SiH(NMe2)3 adsorbed on α-cristobalite SiO2(101) with 4.9 Si-CH3 per nm² (coverage 0.61 per nm², intact) was studied in RPBE-D3//r²SCAN+rVV10 (remark: not checked against measurements), where its adsorption energy (negative if bound) equals -0.63 eV. Within DD-r²SCAN, the In_C–Va_C pair in cubic diamond (carbon) (in the lowest form on its migration path) (remark: the same calculation in r2SCAN missed its lab check) is found to have a relaxation volume of the defect with charge +1, electron chemical potential at the VBM of 9.1 Å³ and a relaxation volume (charge state +1, electron reservoir at the CBM) of 9.9 Å³. Within LAK on r²SCAN geometries, a Zn atom (neighbours O at 1.94, 1.99, 2.02 and 2.07 Å; H at 1.67 Å; nearest metal Ga at 2.91 Å; 1.67 Å from the defect) at interstitial H (charge 0; as H on metal; nearest metals Zn at 1.7 Å, Zn at 1.7 Å, Ga at 3.0 Å, Zn at 3.3 Å and In at 3.4 Å) in amorphous InGaZnO4 of low density (5.53 g/cm³) (remark: a learned potential made the glass; the structure isn't a minimum in HSE06; this form is never the stable one in HSE06) is found to have an integrated s spin density within the atom's PAW sphere of -0.001 electrons, a spin-up minus spin-down p occupancy of the atom's PAW sphere of 0.009 electrons and a local d spin magnetization in the PAW sphere of 0.081 electrons. the AlN cluster model Al(OH)2(H2O)-NHAl(OH)2(H2O) in the intermediate state of its Al–N bond-breaking reaction with H3PO4 in water (3 further explicit waters, etchant at 1 mol/L, a path on which the metal first binds the new group; at this point: with the bond whole and a new group other than water on the metal) was studied in ωB97M-V/SMD//B3LYP-D4, where its Wiberg bond index of the Al–N bond to the leaving group equals 0.45, its central Al atomic charge (IAO) equals 1.48 e and its intrinsic atomic orbital (IAO) charge of the departing nitrogen equals -1.05 e. Within PBEsol on r²SCAN+rVV10 geometries, a β-Ga2O3(100) slab in vacuum (6 cation layers, bulk space group C2/m) (indexed on a 12.2 × 3.0 × 5.8 Å cell, 2×1 cell, with 2 H2O taken up on each face per 35 Å² cell) (remark: not checked against measurements; sensitive to the arrangement of H) is found to have an abs. face-to-face vacuum-level offset of 0.32 eV. Within rev-vdW-DF2, Ru(C2H5)Cp adsorbed on Ru(10-15) is found to have a sum of net atomic Bader charges over the adsorbate of -0.33 e, an adsorption-induced work function change at a coverage of one adsorbate per 1.35 nm² of -0.70 eV and a maximum harmonic vibrational wavenumber of the adsorbate of 3108 cm-1. Within rev-vdW-DF2 on r²SCAN+rVV10 geometries, the reaction Si-N + NH3 → Si-NH2 + H-N of one molecule with one Si-N bond in amorphous Si3N4 (mean over 3 typical bonds) (remark: barely checked against measurements; a learned potential made the glass; probably about 0.2 eV too low, to judge by coupled cluster on molecules; many such bonds gave no path; at some sites the attacked bond doesn't fully break; at some sites a higher saddle may lie on the way) is found to have a relative TS energy ΔE_TS (w.r.t. the gas-phase reactant and guest-free glass) of 2.72 eV. dissociative electron attachment to gas-phase NbO(NH2)2 forming NH2⁻ and NbO(NH2) was studied in B2GP-PLYP-D3(BJ)//ωB97X-D3(BJ) (remark: not checked against measurements), where its thermodynamic threshold (T = 0 K) equals 3.91 eV. Within RPBE, Mn_Ag in Ag (silver) is found to have a local moment of the impurity atom of 4.3 μB and a defect-induced change in total magnetic moment of 4.4 μB. An O atom (bonded to 1 Ga and 2 Zn; to 2 Ga and 1 Zn without the defect; 2.83 Å from the defect) at interstitial H (charge -1; as H on metal; nearest metals Ga at 1.5 Å, Ga at 1.9 Å, Ga at 3.1 Å, Ga at 3.6 Å and In at 3.8 Å) in amorphous In-Ga-Zn oxide (In:Ga:Zn = 2:3:1) was studied in r2SCAN (remark: not checked against measurements; a learned potential made the glass; usually not the lowest form at this charge; includes a lasting rearrangement of the glass; without the cell's charged background, about 0.2 eV higher per unit of positive charge; with the core hole its sign may differ), where its ΔE_B(O 1s, initial state) with respect to the pristine-film O average equals -0.46 eV and its initial-state ΔBE(O 1s) vs. the same atom without the defect equals -0.24 eV. Within RPBE on rescaled rev-vdW-DF2 geometries, the Zn_Rh defect 0.2 Å beneath the Al/Rh-terminated (110) surface of RhAl (remark: the same calculation in rev-vdW-DF2 missed its lab check on pure metals) is found to have a substitution energy of Zn for Rh relative to bulk Zn and bulk Rh of 1.09 eV and a ΔE_seg (this site minus the equivalent site at 4.3 Å depth) of -1.46 eV. Within r2SCAN, near-interface H interstitial in Al2O3/Si(001) (7.9 Å into the Si from interface 2, the lower (001) face of Si against Al2O3, bonded to 2 Si at charge +1, bonded to 1 Si at charge -1, Fermi level at the VBM of Si, against H2 molecules) (remark: one site in one model; not checked against measurements) is found to have a ΔH_f (q = +1) of 1.07 eV, a ΔH_f (q = 0) of 1.59 eV and a ΔH_f (q = -1) of 2.15 eV. polar orthorhombic (Pca21) HfO2 with Ca on 9.38% of the cation sites and compensating vacancies on 4.69% of the O sites (stress-free, one quasi-random Hf29Ca3O61 cell, single domain, axis 1 the long one and 3 along the polarization as counted from fluorite) was studied in r²SCAN+rVV10 (remark: not checked against measurements; the polar phase is strongly distorted; a more distorted form of the stress-free polar phase is lower), where its stiffness matrix element C11 equals 308 GPa, its stiffness matrix element C22 equals 392 GPa, its stiffness matrix element C33 equals 398 GPa, its stiffness matrix element C23 equals 135 GPa, its stiffness matrix element C13 equals 109 GPa and its stiffness matrix element C12 equals 134 GPa. Within ωB97M-V//ωB97X-D3(BJ), O⁺ fragment ion production via e⁻ + YOCl → YCl + O⁺ + 2e⁻ in the gas phase (remark: not checked against measurements) is found to have a thermodynamic threshold (T = 0 K) of 20.27 eV. the reaction Ni(acac)2* → Ni(acac)* + acac* on Si-terminated NiSi2(111) (acac: acetylacetonate) was studied in r²SCAN+rVV10//rev-vdW-DF2 (remark: the same calculation in rev-vdW-DF2 missed its lab check; no saddle, and the path may rise further), where its ΔE_max of the proposed path vs. adsorbed reactant equals 0.25 eV and its maximum energy along the proposed reaction path, relative to the gas-phase reactant equals -2.15 eV. Within ωB97M-V//PBE0-D3(BJ), the gas-phase reaction Ga(NEt2) → Ga + NEt2 (remark: not checked against measurements) is found to have a BDE_298 of 296.3 kJ mol⁻¹, a Gibbs free energy of reaction at 298 K and 1 bar of 256 kJ mol⁻¹, a Gibbs free energy of reaction at 500 K and 1 bar of 228 kJ mol⁻¹ and a Gibbs free energy of reaction at 700 K and 1 bar of 200 kJ mol⁻¹. Within r2SCAN, the Σ11 (554)/(-1-18)[1-10] asymmetric tilt grain boundary in fcc Al (remark: this method missed its lab check) is found to have a GB energy of 0.477 J m-2 and a V_xs/A of 0.26 Å. Within LDA on r²SCAN+rVV10 geometries, a Pca2_1 Hf0.5Zr0.5O2 (001) slab in vacuum (6 cation layers) (polar axis c, Hf and Zr in alternate planes, at -1.5% biaxial strain, with 1 × (OH⁻ added on the positive face and H⁺ added on the negative face) per 26 Å² cell) (remark: not checked against measurements) is found to have a surface energy γ (mean of both faces, relative to the equally strained crystal and free H2O at 0 K) of 1.31 J m-2, an energy relative to the bulk monoclinic (P21/c) phase without strain and free H2O at 0 K of 391.2 meV per cation and a bulk energy change from the unstrained monoclinic (P21/c) phase to the parent crystal at the slab's strain of 41.4 meV per cation. Within RPBE, an ordered alloy formed by replacing 1 out of every 32 Si atoms with As in Si (silicon) (Fd-3m) (neutral Si31As cell of symmetry I-43m, in shear on (111) along [11-2], other stresses relaxed) is found to have a shear stress (true) at 1.4% applied shear strain of 0.54 GPa, a shear stress (true) at 3.5% applied shear strain of 1.36 GPa, a shear stress (true) at 7% applied shear strain of 2.47 GPa, a shear stress (true) at 10.5% applied shear strain of 3.65 GPa, a shear stress (true) at 14% applied shear strain of 4.89 GPa and a shear stress (true) at 17.5% applied shear strain of 5.96 GPa. Within r2SCAN, vanadium incorporated on the Ta sublattice in B-tantalum pentoxide (remark: this charge state isn't settled) is found to have a Q_Bader(V), q = +2 of 2.34 e. A Hf atom (in C2H7HfO3; bonded to 3 O, and to 2 O of the surface) of the adsorbed product of the step O-Hf(OMe)3* + H2O → O-Hf(OH)(OMe)2* + MeOH (earlier: Hf(OMe)4 monomer binds at O-H and loses OMe as MeOH) on hydroxylated m-HfO2(-111) with terminal and bridging OH coverages of 2.3 and 2.3 nm⁻² (coverage 0.76 per nm²) was studied in r²SCAN ΔSCF on r²SCAN+rVV10 geometries (remark: its lab check passed, but had no case like this; its calibration, in a metal, may not carry over; the product may have lower forms; less sure for a transition metal in a compound), where its hafnium 4f7/2 ionisation energy referred to the adsorbate-free surface's vacuum level after calibration against a single measured line equals 21.48 eV. Within rev-vdW-DF2, cyclo[CCHCH(O)CHCHCH]* + O* → cyclo[CCCH(O)CHCHCH]* + OH* on Rh(211) is found to have a C-H bond length in the transition state (breaking bond) of 1.51 Å, a forming H-O bond distance at the TS of 1.15 Å, an absolute value of the transition-state imaginary frequency, frozen slab of 1035 cm-1, a net Bader charge on the adsorbate in the activated complex of -1.30 e and a zero-point energy correction to the forward activation energy of -0.14 eV. Within r2SCAN, an O atom (bonded to 1 In, 1 Ga and 1 Zn; 3.15 Å from the defect) at interstitial H (charge -1; as a hydroxyl; nearest metals Ga at 2.4 Å, In at 2.7 Å, In at 2.8 Å, Ga at 3.1 Å and Zn at 3.4 Å) in amorphous In-Ga-Zn oxide (In:Ga:Zn = 1:3:2) (remark: not checked against measurements; a learned potential made the glass; metals trap two of the electrons, and in HSE06 such forms are almost never as stable as charge +1; without the cell's charged background, about 0.2 eV higher per unit of positive charge; with the core hole its sign may differ) is found to have a ΔE_B(O 1s, initial state) with respect to the pristine-film O average of -0.17 eV and an initial-state ΔBE(O 1s) vs. the same atom without the defect of 0.16 eV. the gas-phase reaction In(OEt)3 + NH3 → In(NH2)(OEt)2 + EtOH was studied in transition-state theory on ωB97M-V//PBE0-D3(BJ) (remark: not checked against measurements; the saddle lies below the separated products; the reactants first form a complex; the barrier from the reactants' complex may be much higher), where its log10 of the reaction frequency per molecule (s⁻¹) in 100 Pa of co-reactant at 200 °C equals 6.1, its log10 of the reaction frequency per molecule (s⁻¹) in 100 Pa of co-reactant at 300 °C equals 5.4 and its log10 of the reaction frequency per molecule (s⁻¹) in 100 Pa of co-reactant at 400 °C equals 4.9. Within r²SCAN+rVV10//rev-vdW-DF2, the reaction SiBrCl2* → SiCl2* + Br* on Si-terminated NbSi2(10-12) (remark: not checked against measurements) is found to have a reaction energy for separately adsorbed reactants and products of -0.52 eV. Within r²SCAN+rVV10//rev-vdW-DF2, the bond scission of adsorbed MoO2Br that gives MoOBr* and O* on molybdenum (110) (remark: the same calculation in rev-vdW-DF2 missed its lab check; the saddle has no imaginary mode on a rigid slab; the saddle is mainly another motion than the bond's breaking) is found to have a reaction barrier measured from the adsorbed reactant of 0.33 eV. Within PBEsol, the band of the antisymmetric deformation of SiH3 bonded to Si (2 modes per cell) at the reacting site after the step SiH4(g) → SiH3* + H* (at the two atoms of one dimer (bare Si and bare Si)) on clean Si0.5Ge0.5(001)-2×1 (2.5 nm² cell) (remark: the product may have lower forms) is found to have an intensity-weighted average harmonic wavenumber of 886 cm-1. the aqueous reaction between the OH⁻ anion and SiF3-CH(SiH3)2 (a cluster analogue of SiC or SiCO) that breaks the Si–C linkage (3 further explicit waters, etchant at 1 mol/L, associative path) was studied in ωB97M-V/SMD//B3LYP-D4 (remark: this method missed its lab check), where its gas-phase electronic contribution to ΔG‡ at 25 °C equals 109.6 kJ mol⁻¹, its continuum solvation component of the Gibbs free energy barrier at 25 °C equals 24.4 kJ mol⁻¹, its zero-point correction to the Gibbs free energy barrier at 25 °C equals -9.2 kJ mol⁻¹, its thermal enthalpy term in the activation free energy at 25 °C equals -1.4 kJ mol⁻¹ and its entropic component of the activation free energy (−TΔS, 25 °C) equals 2.3 kJ mol⁻¹. Within HSE06 on r²SCAN geometries, an O atom (bonded to 2 Ga and 1 Zn at 1.84 to 1.93 Å) in amorphous gallium-zinc oxide (2:1 Ga:Zn) (defect-free, quenched sample 1) (remark: such values missed their lab check; a learned potential made the glass) is found to have a ¹⁷O quadrupole coupling C_Q (eQV_zz/h) of 5.60 MHz. one Sr atom on free-standing graphene with a divacancy whose 4 rim atoms each carry one H was studied in rev-vdW-DF2 on r²SCAN+rVV10 geometries (remark: not checked against measurements), where its ΔE‡ for passage through the sheet, relative to the landing site equals 3.28 eV and its through-plane migration barrier across the sheet from the deepest site equals 3.29 eV. a 3-atom Cu cluster on bare MgO(100) (unreacted with the surface) was studied in rev-vdW-DF2 (remark: the same calculation in r2SCAN+rVV10 missed its lab check; the flat form isn't level), where its energy of the heaped or upright form less the flat-lying form equals -0.28 eV. Within r²SCAN with half a core hole, an O atom (neighbours Ga at 1.84 Å (which has 4 O), Zn at 1.94 Å (5 O), In at 2.33 Å (5 O), In at 2.36 Å (6 O)) in amorphous oxide with a metal composition of In:Ga:Zn = 3:1:2 (defect-free, quenched sample 2, 1 eV broadening, energy scale calibrated to ZnO's measured peak) (remark: not checked against measurements; a learned potential made the glass) is found to have a maximum cross-section σ_max of the 1st of 4 O K-edge absorption peaks of 0.80 Mb, an O K-edge absorption cross section at the 2nd of 4 peaks of 1.00 Mb, a photoabsorption cross-section σ at the 3rd of 4 O K-edge peaks of 1.19 Mb and an O K-edge XAS peak cross-section (peak 4 of 4) of 0.44 Mb.